According to DFT (LDA), PdLaGe2Si [#107] (biaxially strained by -2% in the (100) plane) (remark: doubtful) has an E_strain of 6.993 meV/atom.
At the DFT-PBEsol level, PtSnS4 [#10] shows a DOS within ~0.2 eV of EF of 0.110 states/eV per atom, a GH of 24.89 GPa, a Hill Young's modulus EH of 68.54 GPa, a VRH Poisson's ratio of 0.377, a longitudinal sound velocity vl (polycrystalline) of 4.524 km s⁻¹ and a polycrystalline transverse sound velocity of 2.010 km s⁻¹.
According to r2SCAN+rVV10, Mn3CrHf2 [#166] (remark: doubtful) has a total magnetic moment per atom of 0.58 μ_B/atom.
At the GFN1-xTB (tight binding) level, InGaN2 [R-3m] (+1.6% biaxial strain in the (10-10) plane) shows a volume per atom of 12.8 Å3/atom.